Computed values

compound & space group & case & theory & remark & result \\
\hline
non-polar orthorhombic (Pbcn) Hf0.5Zr0.5O2 with Sc on 6.25% of the cation sites and Cl on 3.12% of the anion sites & - & stress-free, one quasi-random Hf15Zr15Sc2O62Cl2 cell & DFT (r2SCAN) & not checked against measurements & energy difference from the polar Pca2_1 phase, E − E(Pca2_1) 14.4 meV per formula unit \\
cubic BN (F-43m) doped with Si on 6.25% of the B sites (5.3×10²¹ cm⁻³) & - & host at its undoped r2SCAN lattice constants, with an ordered array of neutral impurities & DFT (r2SCAN) & not checked against measurements & Δ_SOC(EF − EC) for the undoped host with rigid bands at the same electron concentration n 0.000 eV \\
α-quartz silica & - & Ga_Si–Zr_Si center, charge 0, spin 1/2, about C1 symmetry, nucleus: Zr with 4 O at 1.90 to 2.05 Å, part of the defect, 2.05 Å from the atom with the most spin & DD-PBE0 on HSE06 geometries & HSE06, which gave the structure, may spread the hole too far; the isotropic part is numerically unsure by about 3 MHz; the isotropic part lacks core polarization & isotropic hyperfine parameter a for zirconium-91 18.2 MHz \\
cubic yttrium oxide & - & Cu_Y, charge +1, spin 1/2, on the Y site with 6 O at a mean 2.28 Å, about C1 symmetry, nucleus: Cu with 4 O at 1.86 to 1.91 Å, part of the defect, 3.23 Å from the atom with the most spin & DD-PBE0 on HSE06 geometries & not checked against measurements & ⁶³Cu NQCC (eQV_zz/h) 104 MHz \\
amorphous In-Ga-Zn-O (In:Ga:Zn = 5:1:6) & - & Zn atom (neighbours O at 1.93, 1.96, 2.02 and 2.07 Å; nearest metal In at 2.86 Å; 4.72 Å from the defect) at an O vacancy with one H 2.4 Å away (charge 0; as H on metal; the missing O was bonded to 2 In and 2 Zn; the metals nearest to the vacant site are In at 1.8 Å, In at 2.0 Å, In at 2.5 Å, Zn at 2.5 Å and Zn at 2.8 Å) & HSE06 on r2SCAN geometries & a learned potential made the glass; it may ionize in a larger cell; this form is never the stable one in HSE06 & spin-up minus spin-down s-electron count in the atomic PAW sphere 0.003 electrons; p-projected spin density integrated over the atomic PAW sphere 0.002 electrons; atomic d spin population ρd within the PAW radius 0.001 electrons \\
amorphous In-Ga-Zn-O (In:Ga:Zn = 2:1:3) & - & O atom (of a hydroxyl; neighbours Zn at 1.97 Å (which has 4 O), Zn at 1.97 Å (4 O), Zn at 2.10 Å (4 O); H at 0.986 Å; 0.99 Å from the defect) at interstitial H (charge +1; as a hydroxyl; nearest metals Zn at 2.4 Å, Zn at 2.5 Å, Zn at 2.6 Å, Ga at 2.9 Å and Zn at 3.2 Å), 1 eV broadening, energies calibrated against the measured ZnO peak & r2SCAN with a full core hole & such values missed their lab check; a learned potential made the glass; includes a lasting rearrangement of the glass & E_onset (O K-edge, σ = 0.25 Mb) 534.24 eV; center of mass of the O K-edge XAS spectrum between 528 and 548 eV 539.51 eV; oxygen K-shell absorption peak energy Ep (only peak) 537.1 eV \\
bixbyite indium oxide & Ia-3 & C_O–Ti_In center, charge +2, C1 symmetry, local vibrational mode: the highest of 2, mainly a stretch of O-C & DFT (r2SCAN) & its lab check passed, but had no case like this & harmonic vibrational wavenumber 1026 cm^-1; harmonic frequency with ¹³C substituted for ¹²C at the defect C atom 1003 cm^-1; harmonic frequency ω with an O atom 1.39 Å away from the defect's C labeled as ¹⁸O instead of ¹⁶O 1003 cm^-1 \\
Cu_2 cluster on the clean RuO2(110) surface & - & best structure from the search, no reaction with the substrate & r2SCAN+rVV10 & this method missed its lab check; the slab's magnetism may be an artefact & cluster binding energy per atom vs. separated adatoms on the surface (positive = bound) 0.59 eV; dissociation energy for loss of one atom as an isolated adatom 1.17 eV \\
dissociation of adsorbed Al(CH3)2Cl into adsorbed Al(CH3)Cl and CH3 on the Al/Rh-terminated RhAl(110) surface already bearing 7.9 CH3 per nm² & - & slab cell with a surface area of 1.01 nm² & harmonic transition-state theory on r2SCAN+rVV10//rev-vdW-DF2 & the same calculation in rev-vdW-DF2 missed its lab check on clean surfaces' barriers; may be too fast, as any rise to the separated fragments isn't counted & log10 of the forward rate constant in s⁻¹ at 200 °C -12.8; log10 of the forward rate constant in s⁻¹ at 300 °C -8.9; log10 of the forward rate constant in s⁻¹ at 400 °C -6.1; log10 of the reactive sticking coefficient at 300 °C, neglecting site blocking by the layer -20.3 \\
Si–Si bond-breaking reaction in H2O solution between the NH2O⁻ anion and an edge SiH(OH)-Si unit of the H-saturated Si10 cage representing a silicon (100) facet & - & extra explicit waters: 3, etchant: 1 M, mechanism: associative & LC-ωPBE-D3(BJ)/SMD//B3LYP-D4 & this method missed its lab check & effective activation Gibbs energy at 25 °C (maximum rise above the lowest preceding minimum, reactants included) 41.5 kJ/mol; decadic logarithm of the Eyring–Polanyi rate per bond in s⁻¹ at 25 °C with etchant at 1 mol dm⁻³ 5.5 \\
germanium-I & - & In_Ge–P_Ge center, lowest-energy configuration for each charge state & hybrid DFT (HSE06) & - & isotropic elastic dipole in charge state 0 (positive for lattice expansion) 2.7 eV \\
wurtzite gallium nitride & P6_3mc & Fe_Ga–Ge_Ga center, charge +1, spin 5/2, about Cs symmetry, nucleus: Ga with 4 N at 1.94 to 1.95 Å, 3.18 Å from the atom with the most spin, mean of 2 alike & hybrid DFT (HSE06) & - & site spin magnetisation (Voronoi-cell integration) 0.009 electrons; site-projected net spin of s character (PAW sphere) 0.002 electrons; p-projected spin magnetization within the atom's PAW sphere 0.004 electrons; Nd↑ − Nd↓ in the atom's PAW sphere 0.004 electrons \\